Simulation summary

Compound & System & Functional & Remark & Result \\
\hline
fcc iridium (111) junction containing 12.1 sulfur atoms per square nanometre at the interface & listed from the bottom up, close-packed rows parallel, the two leads aligned & DFT-r2SCAN & this method missed its lab check; an idealized interface; a small or negative work is unsure & W$_{sep}$ at the weakest cut -0.09 J/m² \\
Σ73 (1 1 12)[1-10] symmetric tilt grain boundary in bcc W & - & DFT-r2SCAN & not checked against measurements; may depend on the cell's size & ideal work of separation 6.35 J/m² \\
BCC Fe asymmetric tilt GB (Σ3, GB planes (110)/(114), tilt axis [1-10]) & - & DFT-r2SCAN & not checked against measurements; r2SCAN probably overstates its magnetism; a lower structure may exist & ideal work of separation 3.97 J/m² \\
Σ11 (441)/(-2-25)[1-10] asymmetric tilt grain boundary in CsCl-type RhAl & - & RPBE & not checked against measurements & ideal work of separation 2.40 J/m² \\